DFT results

Crystal, Symmetry, Theory, Result
La5Co2Pd, I4/mcm, r2SCAN, Pd 4d PDOS per atom integrated over occupied states 9.3; mean energy of the filled palladium 4d states measured from the Fermi level -3.11 eV
Mn2Ir5SnB2, P4/mbm, r2SCAN, d_NN(Ir–B) 2.15 angstrom; d_NN(Ir–Sn) 2.68 angstrom; d_NN(Mn–B) 2.72 angstrom
MgGa7, "Fm-3m, #225", r2SCAN, plasma frequency ω_p 9.71 eV; RMS Fermi velocity 13.4 ×10⁵ m/s; ρ_0λ product 7.37 ×10⁻¹⁶ Ω m²
Ir2ZnB, Cmcm, r2SCAN, g(E_F) 0.32 per eV per atom